Simulation summary

Task: estimate the GGA-PBEsol result for Rb2PdAsP [P21/m] (+2.4% biaxial strain in the (001) plane, other dimensions held).
Answer: E_strain 4.658 meV/atom and average in-plane stress (tensile positive) 1.006 GPa

Task: estimate the BEEF-vdW result for Mg2CdZn2O5 [R-3m] (+1.5% uniaxial strain along [1-100]).
Answer: E_strain 1.228 meV/atom and stress along the uniaxial loading direction (positive for tension) 2.604 GPa

Q: What does r2SCAN meta-GGA give for ilmenite-type ZnTiO3 [R-3] (+2.25% uniaxial strain along [0001])?
A: The E_strain is 3.547 meV/atom and the stress along the uniaxial loading direction (positive for tension) is 4.925 GPa.

Q: What does GGA-PBEsol give for strontium zinc cadmium fluoride (SrZnCdF6) [P312, trigonal] (-1% isotropic strain within the (0001) plane)?
A: The E_strain is 0.768 meV/atom and the average in-plane stress (tensile positive) is -0.804 GPa.

Q: What does r2SCAN+SOC give for silver gold selenide (Ag3AuSe2) [R32, rhombohedral] (-2% uniaxial deformation along [11-20])?
A: The E_strain is 0.612 meV/atom and the stress along the uniaxial loading direction (positive for tension) is -0.429 GPa.

Q: What does PET-OMat-S (machine-learned potential) give for ordered Ga0.25Al0.75N [R-3m, rhombohedral] (+0.75% uniaxial deformation along [1-100])?
A: The E_strain is 0.679 meV/atom and the stress along the uniaxial loading direction (positive for tension) is 3.306 GPa.

Q: What does GGA-PBEsol give for lithium mercury aluminum selenide (LiHg2AlSe4) [I-4, tetragonal] (+3% isotropic strain within the (110) plane)?
A: The E_strain is 10.90 meV/atom and the average in-plane stress (tensile positive) is 2.243 GPa.

Task: estimate the r2SCAN meta-GGA result for lead titanium fluoride (PbTiF6) [Fm-3m, cubic] (-3% uniaxial deformation along [001]).
Answer: E_strain 8.946 meV/atom and stress along the uniaxial loading direction (positive for tension) -5.080 GPa

Q: What does BEEF-vdW give for In4Sb3P [Cm] (+2% uniaxial strain along [001])?
A: The E_strain is 2.142 meV/atom and the stress along the uniaxial loading direction (positive for tension) is 1.028 GPa.

Q: What does r2SCAN meta-GGA give for CsNO3 [Pmmn, orthorhombic] (+1% isotropic strain within the (100) plane)?
A: The E_strain is 0.537 meV/atom and the average in-plane stress (tensile positive) is 0.480 GPa.

Q: What does r2SCAN+rVV10 give for MgCd4S2Se3 [R3m] (-4.5% uniaxial strain along [0001])?
A: The E_strain is 10.35 meV/atom and the stress along the uniaxial loading direction (positive for tension) is -2.654 GPa.

Q: What does r2SCAN meta-GGA give for bismuth scandium aluminum oxide (Bi2ScAlO6) [R3, rhombohedral] (+0.75% isotropic strain within the (0001) plane)?
A: The E_strain is 1.405 meV/atom and the average in-plane stress (tensile positive) is 2.395 GPa.

Q: What does PET-OMat-S (machine-learned potential) give for B19 TiPt [Pmma] (+3.38% shear strain between [100] and [010])?
A: The E_strain is 3.238 meV/atom and the τ_shear is 1.957 GPa.

Q: What does HSE06 hybrid DFT give for hafnium niobium nitride (HfNb2N) [P4/nmm, tetragonal] (+2% isotropic strain within the (001) plane)?
A: The E_strain is 9.806 meV/atom and the average in-plane stress (tensile positive) is 5.406 GPa.

Q: What does r2SCAN meta-GGA give for rutile SnO2 [P42/mnm] (+3% biaxial strain in the (100) plane)?
A: The E_strain is 18.92 meV/atom and the average in-plane stress (tensile positive) is 8.243 GPa.

Task: estimate the MACE-MPA-0 (machine-learned potential) result for calcium vanadium oxide (Ca5VO6) [C2/m, monoclinic] (+2% axial strain along [010] at fixed cross-section) (remark: not the ground state).
Answer: E_strain 3.466 meV/atom and stress along the uniaxial loading direction (positive for tension) 4.066 GPa

Q: What does PET-OMAD-S (machine-learned potential) give for the W-Nb compound W2Nb [Cmcm, orthorhombic] (+2.4% isotropic strain within the (100) plane)?
A: The E_strain is 21.59 meV/atom and the average in-plane stress (tensile positive) is 8.884 GPa.

Q: What does DFT-LDA give for Ga2At3 [I41/amd] (+1.5% biaxial strain in the (110) plane, other dimensions held)?
A: The E_strain is 2.640 meV/atom and the average in-plane stress (tensile positive) is 0.782 GPa.

Q: What does GGA-PBEsol give for La4S2TeSeH4 [C2/m, monoclinic] (-1.5% isotropic strain within the (010) plane)?
A: The E_strain is 4.321 meV/atom and the average in-plane stress (tensile positive) is -2.503 GPa.

Q: What does r2SCAN meta-GGA give for rutile GeO2 (-1.5% isotropic strain within the (110) plane)?
A: The E_strain is 9.583 meV/atom and the average in-plane stress (tensile positive) is -11.36 GPa.

Task: estimate the GGA-PBEsol result for Cu2HgGeS2Te2 [C2, monoclinic] (+1% isotropic strain within the (010) plane).
Answer: E_strain 0.974 meV/atom and average in-plane stress (tensile positive) 0.649 GPa

Task: estimate the PET-OMat-S (machine-learned potential) result for Al3BP3As [Pmm2] (-0.5% biaxial strain in the (001) plane).
Answer: E_strain 0.450 meV/atom and average in-plane stress (tensile positive) -0.769 GPa

Task: estimate the CHGNet 0.3.0 (machine-learned potential) result for TiFe2Co2Au [Imm2] (+2% biaxial strain in the (001) plane).
Answer: E_strain 3.218 meV/atom and average in-plane stress (tensile positive) 2.088 GPa

Q: What does AM05 give for diamond (C) (-0.5% uniaxial deformation along [110])?
A: The E_strain is 0.563 meV/atom and the stress along the uniaxial loading direction (positive for tension) is -5.940 GPa.